DFT results

According to r²SCAN+rVV10, Sc4O4S3 [Amm2] has a net magnetic moment μ of 0.00 μ_B/atom. According to r²SCAN, tetragonal Zn₉Cu₂Sc [I4₁/amd] has a shear modulus of elasticity of 53 GPa and a Young's modulus E of 136 GPa. According to r²SCAN, triclinic Cu₅Na₂Si₄O₁₄ [P1̄] has an enthalpy of formation of -1.99 eV/atom. According to r²SCAN+rVV10, rhombohedral Au₂Na₆Cs [R3̄m] has a net magnetic moment μ of 0.00 μ_B/atom. At the r²SCAN level, orthorhombic Pt₄Pd [Immm] (remark: the magnetic order is undecided) shows a net magnetic moment μ of 0.28 μ_B/atom. According to r²SCAN, tetragonal AlRu₄Si₃ [I4/mmm] has a net magnetic moment μ of 0.00 μ_B/atom. At the r²SCAN level, orthorhombic Zr₃ScC₃O [Amm2] shows a shear modulus of elasticity of 160 GPa and a Young's modulus E of 384 GPa. At the r²SCAN level, the (102) surface plane of tetragonal HgCuSe₂ [I4̄2d] shows an E_surf of 0.34 J/m². According to r²SCAN+rVV10, the (10-11) surface of Bi4GeTe7 [P-3m1] has an E_surf of 0.48 J/m². In the lab, Ag2SnSe3 (phase not stated) shows a band gap of 0.81 eV (293 K, photoelectric gap, photoconductivity). At the HSE06 with spin-orbit coupling level, Ag2SnSe3 [Cc] shows a calculated E_g of 0.66 eV. According to r²SCAN, tetragonal ordered Cd₀.₅Zn₀.₅Te [P4̄m2] has an incompressibility of 45 GPa. At the r²SCAN+rVV10 level, monoclinic WSn₃Ag₈Te₄S₈ [Cm] shows a net magnetic moment μ of 0.00 μ_B/atom. According to HSE, monoclinic Nb₂Ba₂O₇ [C2/m] has an enthalpy of formation of -2.96 eV/atom. At the r²SCAN+rVV10 level, the (201) surface of Y2Hf2N3 [C2/m] shows a work function φ of 3.31 eV. According to r²SCAN, orthorhombic Mn₅Ge₂Si [Cmcm] has a site magnetic moment (max.) of 3.38 Bohr magnetons, a saturation magnetisation μ_0M_s of 1.59 T, an absolute value of the spin polarization at E_F of 20 % and an energy of the lowest non-ferromagnetic order relative to the ferromagnetic state of 22 meV per magnetic atom. At the r²SCAN level, BaGa2O4 [P63] shows an enthalpy of formation of -2.45 eV/atom. Experimentally, SnS (Pnma) has a band gap of 1.08 eV (300 K, optical absorption). At the GW (G₀W₀@HSE06) level, beta-tin(II) sulfide [Cmcm] (start: HSE06) shows a calculated E_g of 0.52 eV. At the r²SCAN level, monoclinic Ni₅Co₅Fe₂ [C2/m] shows a shear modulus of elasticity of 86 GPa and a Young's modulus E of 226 GPa. At the r²SCAN level, double perovskite Ca2FeOsO6 [P21/c] shows a shear modulus of elasticity of 82 GPa and a Young's modulus E of 214 GPa. At the r²SCAN+U level, tetragonal VMg₂O₄ [I4/mmm] shows an enthalpy of formation of -2.46 eV/atom. At the the study of adsorption in HSE06 (starting from r²SCAN's structures) level, the (101̄1) surface plane of rhombohedral Pt₃Te₂ [R32] shows a H adsorption energy (HSE06) of -0.12 eV, an adsorption energy E_ads of CO calculated with the HSE06 hybrid functional of -1.14 eV and a ΔE_ads(H) − ΔE_ads(CO) (HSE06) of 1.02 eV. At the the study of adsorption in HSE06+D4 (starting from r²SCAN+rVV10's structures) level, the (010) surface plane of orthorhombic GaCu₂Y₃ [Cmcm] shows a ΔE_H* (HSE06+D4) of -0.906 eV. At the r²SCAN level, tetragonal Ag₈Pt [I4/mmm] shows a theoretical density of 11.51 g/cm³, an energy relative to the most stable decomposition products of 9 meV per atom, a cohesive energy of 3.20 eV/atom and an electronic DOS g(E_F) of 0.25 per eV per atom. At the GGA-PBEsol level, orthorhombic MoNbB [Cmcm] shows a net magnetic moment μ of 0.00 μ_B/atom. According to r²SCAN+rVV10, monoclinic ZrSc₄O [C2/c] has an enthalpy of formation of -1.07 eV/atom. According to r²SCAN, the (114) surface of Ac3VN5 [I4/mcm] has an E_surf of 1.08 J/m². At the r²SCAN+rVV10 level, triclinic Sn₅La₁₂S₂₈ [P1] shows an average volume per atom of 24.7 Å^3/atom. According to r²SCAN+rVV10, tetragonal SmCeSi [I4/mmm] has a theoretical density of 7.02 g/cm³, an energy relative to the most stable decomposition products of -40 meV per atom and an electronic DOS g(E_F) of 0.87 per eV per atom. According to r²SCAN, a neutral O vacancy in ZnNiAl4O8 [F-43m] has a change in net magnetic moment per vacancy of 0.00 Bohr magnetons. At the GGA-PBEsol level, L21 GaNbNi₂ shows a shear modulus of elasticity of 44 GPa and a Young's modulus E of 124 GPa. At the RPBE level, the (100) surface of Co3InN [Pm-3m] shows a non-dissociative N₂ adsorption energy with the RPBE functional of -0.39 eV. At the r²SCAN level, tetragonal Co₂GdGe₂ [I4/mmm] shows an enthalpy of formation of -0.52 eV/atom.